Simulation summary

crystal & case & functional & remark & result \\
\hline
amorphous Si3N4 with 4.3 NH2 and 4.3 NH per nm² & reaction N-[C3H7Cl2Si]* + HfCl4 → N-HfCl3* + [C3H7Cl2Si]Cl at a full inhibitor layer of trichloro(propyl)silane (bound by Si(nPr)Cl3 + H* → SiC3H7Cl2* + HCl; 2.6 per nm²), 1.16 nm² cell & r2SCAN+rVV10 & not checked against measurements; its edge-sharing tetrahedra may be unusually reactive; one patch of a glass that a learned potential made; the slab has a lower form & reaction energy before product desorption, relative to the separated reactants 0.33 eV; E(separated products) − E(separated reactants) 0.84 eV \\
reaction Ru(CH3C(O)CHC(CH2)O)(acac)(CO)2* → Ru(acac)(CO)2* + CH3C(O)CHC(CH2)O* on Ru(10-11) & acac: acetylacetonate & rev-vdW-DF2 & this method puts whole depositions too far uphill & reaction energy for separately adsorbed reactants and products -0.96 eV \\
amorphous HfO2 with 6.7 OH per nm² & reaction [C4H9S]* + HfI4 → I* + [C4H9S]HfI3 at a full inhibitor layer of butanethiol (bound by BuSH + OH* → C4H9S* + H2O; 3.3 per nm²), less one molecule per cell,, 1.19 nm² cell & ωB97M-V//r2SCAN+rVV10 & not checked against measurements; in the adsorbed product the ligand only bridges to the surface; one patch of a glass that a learned potential made & reaction energy before product desorption, relative to the separated reactants -1.79 eV \\
amorphous SiO$_2$ with 4.1 OH/nm² & reaction [C2H3O2]* + MoCl5 → Cl* + [C2H3O2]MoCl4 at a full inhibitor layer of acetic acid (bound by AcOH + OH* → C2H3O2* + H2O; 3.4 per nm²), surface cell area 1.45 nm² & rev-vdW-DF2//r2SCAN+rVV10 & not checked against measurements; one patch of a glass that a learned potential made; the slab has a lower form & reaction energy before product desorption, relative to the separated reactants -0.82 eV; E(separated products) − E(separated reactants) -0.07 eV \\
reaction Ni(Me-amd)2* + H* → Ni(Me-amd)* + HMe-amd* on Ni/Si-terminated NiSi(111) & HMe-amd: N,N'-dimethylacetamidine, Me-amd: N,N'-dimethylacetamidinate & r2SCAN+rVV10//rev-vdW-DF2 & this method puts whole depositions too far uphill & reaction energy for separately adsorbed reactants and products -0.96 eV \\
H$_2$* + F* → HF* + H* on Mo(110) predosed to 7.1 F per nm² & supercell area of 1.12 nm² & RPBE//rev-vdW-DF2 & not checked against measurements; the layer rearranges into a higher form than its reference, and a lower one may exist; an adsorbed state may be short-lived & reaction energy for separately adsorbed reactants and products 0.24 eV \\
reaction Al(CH3CH(CH2)CH3)3* → Al(CH3CH(CH2)CH3)2* + CH3CH(CH2)CH3* on Al-terminated Al3Ti(110) & - & optB88-vdW//rev-vdW-DF2 & this method puts whole depositions too far uphill & reaction energy for separately adsorbed reactants and products -0.33 eV \\
decomposition of adsorbed Rh(CO)$_2$ to adsorbed Rh(CO) and adsorbed CO on the Rh(211) surface & - & rev-vdW-DF2 & this method puts whole depositions too far uphill & reaction energy for separately adsorbed reactants and products -0.12 eV \\